DFT results

intermetallic Hf3In2 (No. 166), at 2 GPa by rSCAN -> density of states within about 0.2 eV of the Fermi level 0.879 states/eV per atom
CB4Cl6O (R3m), +3% shear strain between [0001] and [11-20] by rev-vdW-DF2 -> energy relative to the unstrained cell 0.241 meV/atom, shear stress 0.119 GPa
strontium tantalum oxide (SrTa2O6) (No. 162), +1.2% biaxial strain in the (10-10) plane by r2SCAN meta-GGA (remark: doubtful) -> hole mass (harmonic mean over directions) 4.481 m_e
P2S2Te (No. 139) by DFT (PBEsol) -> density of states within about 0.2 eV of the Fermi level 0.290 states/eV per atom